Calculated properties

[HSE06 hybrid DFT] AlIn2NP2 (010) surface (No. 44), 9.8-Å-thick slab: calculated Eg = 0.8 eV
[DFT (PBEsol)] NbPtCuNi3 (R3m): mixing energy relative to NbPtCu4 and NbPtNi4 in the F-43m structure = -1.669 meV per atom
[HSE06 hybrid DFT] Ir2RuSi2 (No. 164): calculated Eg = 0.0 eV
[DFT (PBEsol)] Cu2PSe4 (101) surface (No. 121), 9.7-Å-thick slab: specific surface energy = 0.3 J/m2
[AM05] Pd2Al (Pnma), Li substituting for Al, 1 in 8 (remark: doubtful: it includes the strain energy of another functional's geometry): substitution energy E_sub = 1.3 eV
[DFT-LDA] Bi4As3 (R-3m), Pb substituting for Bi (3-fold site), 1 in 16: density of states within about 0.4 eV of the Fermi energy = 0.477 states/eV per atom
[BEEF-vdW] Ru5VTa2 (No. 55), neutral Ta_V center, supercell size: 32 atoms, reference: pure elements (remark: doubtful: it includes the strain energy of another functional's geometry): E_form = 0.1 eV
[DFT (PBEsol)] AlRu4Ti3, (100) film, thickness ≈ 9 Å, indexed as {110} in the underlying cubic cell, Ag substituted for the outermost Al: mean distance to the closest neighbouring atom = 2.540 angstrom, vertical height h between the lowest and highest atoms = 7.197 angstrom, nearest-neighbour distance from a substitution site to the rest of the slab = 2.691 angstrom